DFT results

At the LAK level, rutile IrO₂ (-2.4% biaxial strain parallel to (110)) shows a density of states within about 0.2 eV of the Fermi level of 0.460 states/eV per atom.
According to HSE06, CaCu (Cmcm, #63) (constrained to the SrCu lattice) has a density of states within about 0.2 eV of the Fermi level of 0.458 states/eV per atom and a mean Fermi velocity of 6.336 10⁵ m/s.